{"formula": "bare rutile GeO2(110)", "case": "recoil ejection of Ge from the surface, kick along the outward normal to the Ge atom, which has 5 Ge-O bonds to the surface and lies 1.48 Å below the highest atom, 1.07 nm² cell at 0 K, one trajectory after a recoil of 15.68 eV", "xc": "r2SCAN molecular dynamics", "strongest attractive force pulling the germanium atom back towards the surface [eV/Å]": 5.09, "upward shift of the germanium atom where the force is largest [Å]": 0.71, "ejection angle from the surface normal as the Ge clears the surface [°]": 0, "lateral KE of the ejected Ge as it comes clear [eV]": 0.00, "slab kinetic energy at the moment of Ge escape [eV]": 1.16, "maximum atomic displacement in the slab as the Ge atom clears the surface [Å]": 0.67}